Simulation summary

formula & space group & functional & result \\
\hline
Na2Zn3SnP4 & Cm & the study of doping limits (r2SCAN+rVV10, against HSE06's band edges) & n-type doping limit below the conduction band minimum 0.14 eV; p-type Fermi-level pinning energy above the valence-band maximum 0.01 eV \\
ordered In$_{0.75}$Al$_{0.25}$As & P-43m & the study of doping limits (r2SCAN+rVV10, against HSE06's band edges) & n-type doping limit below the conduction band minimum -0.76 eV; p-type Fermi-level pinning energy above the valence-band maximum -0.38 eV; lower of the n-type and p-type doping limits -0.76 eV \\
As2 Ge1 Se4 & R-3m & the study of doping limits (r2SCAN+rVV10, against HSE06's band edges) & n-type doping limit below the conduction band minimum 0.95 eV; p-type Fermi-level pinning energy above the valence-band maximum 0.36 eV; max(n-type doping limit below CBM, p-type doping limit above VBM) 0.95 eV \\
defect chalcopyrite HgAl2Se4 & I-4 & the study of doping limits (r2SCAN+rVV10, against HSE06's band edges) & n-type doping limit below the conduction band minimum 0.20 eV; p-type Fermi-level pinning energy above the valence-band maximum 0.75 eV; max(n-type doping limit below CBM, p-type doping limit above VBM) 0.75 eV \\
Li2 O9 Ti4 & P-3c1 & the study of doping limits (r2SCAN, against HSE06's band edges) & n-type doping limit below the conduction band minimum 0.29 eV; p-type Fermi-level pinning energy above the valence-band maximum 2.37 eV \\
As2 Ba2 Zn1 & Ibam & the study of doping limits (r2SCAN, against HSE06's band edges) & n-type doping limit below the conduction band minimum 0.21 eV; p-type Fermi-level pinning energy above the valence-band maximum -0.28 eV; lower of the n-type and p-type doping limits -0.28 eV \\
CuAlSnSe4 & I-4 & the study of doping limits (r2SCAN, against HSE06's band edges) & n-type doping limit below the conduction band minimum 0.52 eV; p-type Fermi-level pinning energy above the valence-band maximum 0.35 eV \\
P3 Re1 & Pnma & the study of doping limits (r2SCAN+rVV10, against HSE06's band edges) & n-type doping limit below the conduction band minimum -0.41 eV; p-type Fermi-level pinning energy above the valence-band maximum -1.23 eV \\
Hg2 Te3 Zn1 & Cc & the study of doping limits (r2SCAN+rVV10, against HSE06's band edges) & n-type doping limit below the conduction band minimum -0.20 eV; p-type Fermi-level pinning energy above the valence-band maximum -0.47 eV; lower of the n-type and p-type doping limits -0.47 eV \\
ordered Bi$_{2}$Se$_{1.5}$S$_{1.5}$ & Pmc2$_{1}$ & the study of doping limits (r2SCAN+rVV10, against HSE06's band edges) & n-type doping limit below the conduction band minimum 0.08 eV; p-type Fermi-level pinning energy above the valence-band maximum 0.35 eV \\
Cd2 Hg1 S2 Se1 & Cmc2$_{1}$ & the study of doping limits (r2SCAN+rVV10, against HSE06's band edges) & n-type doping limit below the conduction band minimum -0.50 eV; p-type Fermi-level pinning energy above the valence-band maximum 0.12 eV; max(n-type doping limit below CBM, p-type doping limit above VBM) 0.12 eV \\
ordered In$_{0.5}$Al$_{0.5}$P & P-4m2 & the study of doping limits (r2SCAN, against HSE06's band edges) & n-type doping limit below the conduction band minimum -0.26 eV; p-type Fermi-level pinning energy above the valence-band maximum -0.17 eV \\
Ba1 K2 Sn1 Te4 & I-42m & the study of doping limits (r2SCAN+rVV10, against HSE06's band edges) & n-type doping limit below the conduction band minimum 0.71 eV; p-type Fermi-level pinning energy above the valence-band maximum 0.47 eV; lower of the n-type and p-type doping limits 0.47 eV \\
Ge1 Se4 Y2 & Fd-3m & the study of doping limits (r2SCAN+rVV10, against HSE06's band edges) & n-type doping limit below the conduction band minimum 1.04 eV; p-type Fermi-level pinning energy above the valence-band maximum 0.00 eV \\
Cu2 Hg1 S1 Si1 Te3 & Cm & the study of doping limits (r2SCAN+rVV10, against HSE06's band edges) & n-type doping limit below the conduction band minimum 0.37 eV; p-type Fermi-level pinning energy above the valence-band maximum -0.24 eV; max(n-type doping limit below CBM, p-type doping limit above VBM) 0.37 eV \\
Br1 O4 Y3 & Cmcm & the study of doping limits (r2SCAN, against HSE06's band edges) & n-type doping limit below the conduction band minimum -0.18 eV; p-type Fermi-level pinning energy above the valence-band maximum 0.68 eV \\
ordered Mg$_{0.25}$Zn$_{0.75}$Te & I-42m & the study of doping limits (r2SCAN, against HSE06's band edges) & n-type doping limit below the conduction band minimum 0.33 eV; p-type Fermi-level pinning energy above the valence-band maximum -0.27 eV \\
lanthanum stannate & Fd-3m & the study of doping limits (r2SCAN, against HSE06's band edges) & n-type doping limit below the conduction band minimum 0.11 eV; p-type Fermi-level pinning energy above the valence-band maximum 0.99 eV; lower of the n-type and p-type doping limits 0.11 eV \\
ZnSiAsP & I212121 & the study of doping limits (r2SCAN, against HSE06's band edges) & n-type doping limit below the conduction band minimum 0.16 eV; p-type Fermi-level pinning energy above the valence-band maximum -0.20 eV \\
Rb2Zn2O3 & C2/m & the study of doping limits (r2SCAN, against HSE06's band edges) & n-type doping limit below the conduction band minimum -0.33 eV \\
wurtzite AlN & P63mc & the study of doping limits (r2SCAN, against HSE06's band edges) & n-type doping limit below the conduction band minimum -0.21 eV; p-type Fermi-level pinning energy above the valence-band maximum 0.23 eV; max(n-type doping limit below CBM, p-type doping limit above VBM) 0.23 eV \\
Ba1 Ge3 O4 & P-62c & the study of doping limits (r2SCAN, against HSE06's band edges) & n-type doping limit below the conduction band minimum 1.22 eV; p-type Fermi-level pinning energy above the valence-band maximum 0.67 eV; lower of the n-type and p-type doping limits 0.67 eV \\
Rb2 S4 Zn3 & Ibam & the study of doping limits (r2SCAN+rVV10, against HSE06's band edges) & n-type doping limit below the conduction band minimum 0.84 eV; p-type Fermi-level pinning energy above the valence-band maximum 0.51 eV \\
Al10 O16 Zn1 & R3m & the study of doping limits (r2SCAN, against HSE06's band edges) & n-type doping limit below the conduction band minimum 2.75 eV; p-type Fermi-level pinning energy above the valence-band maximum 2.51 eV \\
Ba1 Ge1 Na2 O4 & I-42m & the study of doping limits (r2SCAN, against HSE06's band edges) & n-type doping limit below the conduction band minimum 0.75 eV \\
Al1 Bi1 Cd1 Te1 & R3m & the study of doping limits (r2SCAN+rVV10, against HSE06's band edges) & n-type doping limit below the conduction band minimum -0.40 eV; p-type Fermi-level pinning energy above the valence-band maximum 0.21 eV \\
HfSe2IBr & C2 & the study of doping limits (r2SCAN+rVV10, against HSE06's band edges) & n-type doping limit below the conduction band minimum 0.33 eV \\
ordered Mg$_{0.25}$Cd$_{0.75}$Te & Amm2 & the study of doping limits (r2SCAN+rVV10, against HSE06's band edges) & n-type doping limit below the conduction band minimum -0.12 eV; p-type Fermi-level pinning energy above the valence-band maximum 0.00 eV \\
ordered Cd$_{0.8}$Zn$_{0.2}$S & R3m & the study of doping limits (r2SCAN+rVV10, against HSE06's band edges) & n-type doping limit below the conduction band minimum -0.48 eV; p-type Fermi-level pinning energy above the valence-band maximum -0.06 eV \\
Cu2 Se2 Sn1 Te2 Zn1 & C2 & the study of doping limits (r2SCAN+rVV10, against HSE06's band edges) & n-type doping limit below the conduction band minimum 0.37 eV; p-type Fermi-level pinning energy above the valence-band maximum -0.15 eV \\
Na2 Pd1 S2 & Cmc2$_{1}$ & the study of doping limits (r2SCAN, against HSE06's band edges) & n-type doping limit below the conduction band minimum -0.12 eV; p-type Fermi-level pinning energy above the valence-band maximum -0.60 eV \\
Bi2 Pb1 Se4 & R-3m & the study of doping limits (r2SCAN+rVV10, against HSE06's band edges) & n-type doping limit below the conduction band minimum 0.02 eV; p-type Fermi-level pinning energy above the valence-band maximum 0.24 eV; max(n-type doping limit below CBM, p-type doping limit above VBM) 0.24 eV \\